| crystal | space group | method | remark | net moment [μB/atom] |
|---|---|---|---|---|
| NdNi2As2 | I4/mmm | DFT-r2SCAN | 4f moments left out | 0.0 |
| Ba2Cd | I4/mmm | r²SCAN+rVV10 | - | 0.0 |
| TmBi2O4I | #123 | r²SCAN+D4 | 4f moments left out | 0.0 |
| BaCuN | #15 | DFT-r2SCAN | - | 0.0 |
| Mg7Sb10O18Br8 | #2 | r²SCAN+U+rVV10 | - | 0.0 |
| Sc4Te5 | #87 | r²SCAN+rVV10 | - | 0.0 |
| Tl2Ti4(NO4)(PO4)5 | C2 | DFT-HSE06 | - | 0.0 |
| Ti2VC2 | #12 | DFT-r2SCAN | - | 0.0 |
| KCu2S3 | P21/c | HSEsol | - | 0.0 |
| Ce2Zn17 | #166 | DFT-r2SCAN | - | 0.0 |
| ZrMo2O8 | C2/c | r²SCAN+rVV10 | - | 0.0 |
| CsAgO | I4/mmm | DFT-HSE06 | - | 0.0 |
| Sr3AsN | #221 | DFT-r2SCAN | - | 0.0 |
| MgZr | #123 | DFT-r2SCAN | - | 0.0 |
| famatinite In0.25Ga0.75As | - | DFT-r2SCAN | - | 0.0 |
| Zr5NiGe3 | #193 | DFT-r2SCAN | - | 0.0 |
| LaRh4Ge6 | I-42m | DFT-r2SCAN | - | 0.0 |
| Ag7In(P2O7)4 | #5 | DFT-r2SCAN | the magnetic order is undecided | 0.0 |
| Sr2CaF6 | P-3m1 | r²SCAN+rVV10 | - | 0.0 |
| Hf3Ni4As4 | Pm | r²SCAN+rVV10 | - | 0.0 |
| Ba3Ti3O8 | #65 | DFT-r2SCAN | the magnetic order is undecided | 0.0 |
| Tm5ZrIr6 | #65 | DFT-r2SCAN | 4f moments left out | 0.0 |
| Mg2CoGa3 | #63 | DFT-r2SCAN | the magnetic order is undecided | 0.0 |
| MgGa2SiN4 | Pmn21 | DFT-PBEsol | - | 0.0 |
| CaTi3O7 | #62 | DFT-HSE06 | - | 0.0 |
| Bi2MoO6 | #12 | r²SCAN+rVV10 | - | 0.0 |
| LuSc(BO3)2 | #148 | DFT-r2SCAN | - | 0.0 |
| NiVTe2 | #164 | r²SCAN+rVV10 | the magnetic order is undecided | 0.0 |
| MgRh2Ir | Imm2 | DFT-r2SCAN | - | 0.0 |
| silver indium tungstate (AgInW2O8) | #13 | DFT-HSE06 | - | 0.0 |
| Y6SnS4 | Cmcm | DFT-r2SCAN | - | 0.0 |
| Zr3GaC | #63 | DFT-r2SCAN | - | 0.0 |